Formula, Symmetry, Theory, Result
Na2Mn(CO3)2, R-3, HSE06, computed Eg^dir 5.13 eV
Li6TcO6, P-1, HSE06, computed Eg^dir 1.41 eV
K2PbIn2O6, C2/m, r2SCAN, computed Eg^dir 2.29 eV; computed electronic band gap Eg with SOC included 2.22 eV
CsRbPbBr4, I4mm, HSE06, computed Eg^dir 2.78 eV; computed electronic band gap Eg with SOC included 1.90 eV; computed lowest direct energy gap with spin–orbit effects 1.90 eV
NaTl3(SeO4)2, P-3m1, HSE06, computed Eg^dir 4.57 eV; computed electronic band gap Eg with SOC included 4.38 eV; computed lowest direct energy gap with spin–orbit effects 4.41 eV
Cs2TiCl6, Fm-3m, r2SCAN+rVV10, computed Eg^dir 2.54 eV
ZrF4, C2/c, HSE06, computed Eg^dir 7.16 eV; computed electronic band gap Eg with SOC included 7.05 eV
SrBi4S7, Cm, HSE06, computed Eg^dir 1.81 eV; computed electronic band gap Eg with SOC included 1.03 eV; computed lowest direct energy gap with spin–orbit effects 1.23 eV